{"formula": "Ti at the (221)[11̄0] Σ9 STGB of fcc Rh", "case": "solute in place of Rh, solute density per area 2.31 nm⁻²", "xc": "r2SCAN meta-GGA", "nearest-neighbor Ti-Rh distance (shortest) [Å]": 2.61, "Bader charge on the titanium solute [e]": 1.57, "increase in normal expansion over the pure, solute-free grain boundary [Å]": 0.01}